DFT results

| Formula | Space group | Case | Functional | Remark | Substitution energy [eV] |
|---|---|---|---|---|---|
| HfZr3WC5 | R3m | Ta substituting for Hf, 1 in 4 | DFT (r2SCAN) | doubtful: the cells may differ in a second way, such as a distortion that only some of them made, so their differences needn't come from the stated change | 0.60 |
| W2GeSi3 | P21/m | Al substituting for Ge, 1 in 4 | optB88-vdW | doubtful: it includes the strain energy of another functional's geometry | -0.90 |
| triclinic TeSe3O | #1 | Bi atom occupying a Se lattice site (BiSe) (site 4 of 6), 1 in 18 | DFT-PBEsol | - | 0.74 |
| tetragonal PdTeI | #131 | Se atom occupying a Te lattice site (SeTe), 1 in 8 | r2SCAN+SOC | doubtful: it includes the strain energy of another functional's geometry | 0.13 |
| triclinic Sc3Te2Se2 | #2 | Y atom occupying a Sc lattice site (YSc) (next to 3 Se and 3 Te), 1 in 12 | PET-OMat-S (machine-learned potential) | - | -0.36 |
| monoclinic AgZn2GaSe4 | #6 | S atom occupying a Se lattice site (SSe) (next to 1 Ga and 3 Zn), 1 in 16 | DFT (r2SCAN) | - | -0.07 |
| hexagonal Cu3In | #194 | Mg atom occupying an In lattice site (MgIn), 1 in 6 | DFT (r2SCAN) | - | -0.12 |
| α-Si3N4 | - | Te atom occupying a Si lattice site (TeSi) (site 2 of 2), 1 in 12 | r2SCAN+D3(BJ)-ATM | - | 8.56 |
| monoclinic Ga2S3 | - | Na atom occupying a Ga lattice site (NaGa) (site 2 of 2), 1 in 12 | WC | doubtful: it includes the strain energy of another functional's geometry | 0.77 |
| Sr5Bi3O | Fmmm | Sn substituting for Bi (9-fold site), 1 in 12 | DFT (r2SCAN) | - | 0.61 |
| rhombohedral TiZrCN | #160 | O atom occupying a N lattice site (ON), 1 in 7 | DFT-PBEsol | - | -1.90 |
| rhombohedral Ga7P6As | #160 | Ge atom occupying a Ga lattice site (GeGa) (site 6 of 7), 1 in 21 | DFT (r2SCAN) | - | 1.96 |
| Ca2PdNi3As4 | P-4m2 | Au substituting for Pd, 1 in 4 | AM05 | doubtful: it includes the strain energy of another functional's geometry | 0.76 |
| orthorhombic ZrPdSi | #62 | Hf atom occupying a Zr lattice site (HfZr), 1 in 8 | r2SCAN-L | - | 0.20 |
| orthorhombic La2AgSi3 | #69 | Ba atom occupying a La lattice site (BaLa) (next to 4 Ag and 8 Si), 1 in 8 | DFT-PBEsol | - | 1.07 |
| A15 Nb3Pt | Pm-3n | Be substituting for Pt, 1 in 8 | hybrid DFT (HSE06) | - | 1.50 |
| trigonal Ta2Ru | #164 | Au atom occupying a Ru lattice site (AuRu), 1 in 12 | hybrid DFT (HSE06) | - | 2.37 |
| orthorhombic SrPdPt2O6 | #65 | Ni atom occupying a Pd lattice site (NiPd), 1 in 4 | DFT-PBEsol | - | -0.23 |
| Sc4Rh2PdZn | R-3m | Ta substituting for Sc (next to 1 Pd, 4 Rh and 3 Zn), 1 in 16 | r2SCAN+SOC | doubtful: it includes the strain energy of another functional's geometry | 1.35 |
| hexagonal MnAl2Si | #194 | Fe atom occupying an Al lattice site (FeAl), 1 in 16 | MACE-MPA-0 (machine-learned potential) | - | 0.38 |
| orthorhombic HfPtSi | #62 | Ga atom occupying a Si lattice site (GaSi), 1 in 8 | TM | doubtful: the cell isn't fully relaxed | 0.87 |
| monoclinic Cu2CdGeSe4 | #7 | Al atom occupying a Cd lattice site (AlCd), 1 in 4 | SevenNet-l3i5 (machine-learned potential) | - | -0.58 |
| Ra2YOsO6 | Fm-3m | S substituting for O, 1 in 18 | DFT (r2SCAN) | not the ground state | 3.40 |
| monoclinic Mg3RhAg | #15 | Cd atom occupying a Mg lattice site (CdMg) (next to 2 Ag, 9 Mg and 3 Rh), 1 in 18 | PET-OMat-S (machine-learned potential) | - | 0.16 |